formula & symmetry & theory & result \\
\hline
Ra(N3)2 & C2/m & DFT-HSE06 & calculated min. direct gap 4.64 eV \\
MnO(OH) (manganese oxyhydroxide) & P1 & r²SCAN+U & calculated min. direct gap 1.31 eV \\
Rb$_3$P (rubidium phosphide) & Fm-3m & DFT-HSE06 & calculated min. direct gap 1.50 eV \\
Tl$_2$AgAsS$_4$ & C2/c & DFT-HSE06 & calculated min. direct gap 2.40 eV \\
RbCuFeF$_6$ & P1 & r²SCAN+U & calculated min. direct gap 1.30 eV \\
Rb2NiS2 & Immm & DFT-HSE06 & calculated min. direct gap 3.07 eV \\
LiZnP & F-43m & r²SCANh & calculated min. direct gap 2.71 eV; density 3.69 g cm⁻³ \\
Tl$_3$GaF$_6$ & R-3 & r²SCAN+rVV10 & calculated min. direct gap 4.25 eV \\
KTlS2 & I4/mcm & HSEsol & calculated min. direct gap 2.42 eV; density 5.02 g cm⁻³; E$_{hull}$ (compound itself excluded from the hull) 11 meV atom⁻¹ \\
β-pentalithium aluminate & - & DFT-HSE06 & calculated min. direct gap 6.81 eV \\
Mg$_2$BN$_2$Cl & Imm2 & DFT-HSE06 & calculated min. direct gap 5.10 eV \\
Lu$_3$O$_3$N & Cmcm & DFT-HSE06 & calculated min. direct gap 2.92 eV \\